1. Ba2ZrTiO6 (P4mm): MACE-MPA-0 (machine-learned potential) average volume per atom 14 Å³/atom
2. ordered Cd0.8Hg0.2S (I-4): MACE-MPA-0 (machine-learned potential) average volume per atom 26 Å³/atom